DFT results

* Ni<sub>2</sub>RhIr<sub>2</sub> in C2/m: PBEsol, at 300 K with vibrations mean atomic volume at T = 300 K from the PBEsol functional with lattice vibrations 12.65 Å^3/atom
* Ag<sub>4</sub>Zn in I4/m: PBEsol, at 300 K with vibrations mean atomic volume at T = 300 K from the PBEsol functional with lattice vibrations 16.42 Å^3/atom
* WRu<sub>3</sub> in P6<sub>3</sub>/mmc: PBEsol, at 300 K with vibrations mean atomic volume at T = 300 K from the PBEsol functional with lattice vibrations 13.96 Å^3/atom
* Sc3TiCo4 in Im-3m: PBEsol, at 300 K with vibrations mean atomic volume at T = 300 K from the PBEsol functional with lattice vibrations 14.17 Å^3/atom